formula & symmetry & theory & largest atomic moment [μB] & magnetisation [T] & lead of parallel spins over the best other order [meV per magnetic atom] \\
\hline
RhFeMgS4 & Imma & r2SCAN & 3.45 & 0.00 & -129 \\